First-principles data

We ran PBEsol on HSE06 geometries on a Va_Al-Va_O pair in θ-alumina (charge +1, spin 1, on the Al site with 4 O at a mean 1.77 Å and the O site with 3 Al at a mean 1.83 Å, about C1 symmetry, nucleus: Al with 6 O at 1.85 to 1.99 Å, 1.89 Å from the atom with the most spin, mean of 2 alike) (remark: the isotropic part lacks core polarization) and found that its isotropic ²⁷Al hyperfine coupling a is -11.7 MHz and its axial ²⁷Al hyperfine coupling b (A∥ = a + 2b) is 0.50 MHz.